Simulation summary

Task: estimate the r²SCAN result for Ge7InZr4 (space group I-4m2, no. 119).
Answer: bulk modulus 115 GPa

Q: What does r²SCAN give for B2Ru3Y (space group P6/mmm, no. 191)?
A: The bulk modulus is 236 GPa.

Q: What does GGA-PBE give for Be3HfNi2 (space group P6/mmm, no. 191) (treated as non-magnetic)?
A: The bulk modulus is 159 GPa.

Q: What does r²SCAN give for InIr3S5 (space group Pmn21, no. 31)?
A: The bulk modulus is 142 GPa.

Q: What does r²SCAN give for MAX-phase AuC2Ti3?
A: The bulk modulus is 189 GPa.

Task: estimate the r2SCAN+U result for CrTiF6 (space group P-1).
Answer: bulk modulus 32 GPa

Task: estimate the GGA-PBE result for PdPtSi (space group P-62m, no. 189).
Answer: bulk modulus 196 GPa

Task: estimate the r²SCAN result for BeF3Li (space group R-3c, no. 167).
Answer: bulk modulus 51 GPa

Task: estimate the r2SCAN+rVV10 result for defect chalcopyrite CdIn2Te4 (space group I-4, no. 82).
Answer: bulk modulus 29 GPa

Q: What does r²SCAN give for CsI3Sr (space group Cmcm, no. 63)?
A: The bulk modulus is 13 GPa.

Task: estimate the r2SCAN+U result for Al7CrH4O14 (space group P1, no. 1).
Answer: bulk modulus 209 GPa

Q: What does r2SCAN+rVV10 give for Pt3S4Tl2 (space group P2/m, no. 10)?
A: The bulk modulus is 67 GPa.